Calculated properties

Task: estimate the PET-OMAD-S (machine-learned potential) result for ordered SnS₁.₅Te₀.₂₅Se₀.₂₅ [Cm] (remark: doubtful: it includes the strain energy of another functional's geometry).
Answer: alloy formation enthalpy from the C2/m parent compounds Sn₂S₃Se and Sn₂S₃Te 0.736 meV per atom